First-principles data

[r2SCAN] NaSr2LaS4 [P2/m, monoclinic], neutral V_S (next to 2 La, 1 Na and 3 Sr), 32-atom host supercell (remark: doubtful): total magnetization of the cell = 0.109 μ_B, maximum spin magnetic moment on a single atom = 0.021 μ_B
[rVV10] UFe8Al4 [I4/mmm], Co substituting for Fe (site 2 of 2), 6.25% Co (remark: doubtful: differences from other cells or methods may come from unequal k-meshes, smearings or other settings): total magnetization of the cell = 19.21 μ_B
[r2SCAN] LaNiO3 [R-3c], V substituting for Ni, 25% V: total magnetization of the cell = 5 μ_B, maximum spin magnetic moment on a single atom = 1.534 μ_B
[PBEsol] CsHF [C2/m, monoclinic], Ba_Cs, sublattice concentration 1/8 (remark: doubtful): total magnetization of the cell = 0.111 μ_B, maximum spin magnetic moment on a single atom = 0.001 μ_B
[LAK] gamma-silicon nitride, Nb_Si (6-fold site), dopant: Nb, 16.7%: total magnetization of the cell = 1 μ_B, maximum spin magnetic moment on a single atom = 0.843 μ_B
[r2SCAN] CaMoO4 (calcium molybdate) [I41/amd, tetragonal], neutral V_Ca, 48-atom host supercell: total magnetization of the cell = 2 μ_B, maximum spin magnetic moment on a single atom = 0.300 μ_B
[LDA] β-TaNO [P21/c], In substituting for Ta, 1 in 8 (remark: doubtful: the moment doesn't fit the electron count, so bands are partly filled on this k-mesh): total magnetization of the cell = 1.66 μ_B, maximum spin magnetic moment on a single atom = 0.362 μ_B
[SOGGA] InGa6P7 [R3, rhombohedral], neutral V_Ga (site 2 of 2), 28-atom host supercell (remark: doubtful: the moment doesn't fit the electron count, so bands are partly filled on this k-mesh): total magnetization of the cell = 1.221 μ_B, maximum spin magnetic moment on a single atom = 0.187 μ_B
[PBEsol] rhombohedral BiFeO3 [R3c], Y substituting for Bi, 1 in 8: total magnetization of the cell = 0.000 μ_B, maximum spin magnetic moment on a single atom = 3.534 μ_B
[HSE06] Li2Ti3O7 [P21/m], Nb substituting for Ti (site 3 of 3), 1 in 12 (remark: doubtful): total magnetization of the cell = 0.000 μ_B, maximum spin magnetic moment on a single atom = 0.176 μ_B
[HSE06] RaMg2S3 [Immm], As substituting for S (6-fold site), 1 in 27: total magnetization of the cell = 1 μ_B, maximum spin magnetic moment on a single atom = 0.439 μ_B
[r2SCAN] Rb2SnAs2 [Ibam, orthorhombic], Ge_As, sublattice concentration 1/12: total magnetization of the cell = 1 μ_B, maximum spin magnetic moment on a single atom = 0.354 μ_B
[r2SCAN] Fe6CoNi3 [P4mm], Ag substituting for Fe (site 1 of 6), 8.33% Ag: total magnetization of the cell = 40.42 μ_B, maximum spin magnetic moment on a single atom = 3.108 μ_B
[PBEsol] stannite Cu2HgSiTe4 [I-42m, tetragonal], Ir_Cu, sublattice concentration 1/8 (remark: doubtful): total magnetization of the cell = 0.203 μ_B, maximum spin magnetic moment on a single atom = 0.061 μ_B
[r2SCAN] tetragonal SrTiO3 [I4/mcm], As substituting for Ti, 1 in 8 (remark: doubtful: the moment doesn't fit the electron count, so bands are partly filled on this k-mesh): total magnetization of the cell = 0.630 μ_B, maximum spin magnetic moment on a single atom = 0.132 μ_B
[r2SCAN+rVV10] Zn2SiO4 (zinc silicate) [I-42d, tetragonal], Cr_Zn, sublattice concentration 1/12: total magnetization of the cell = 4 μ_B, maximum spin magnetic moment on a single atom = 3.212 μ_B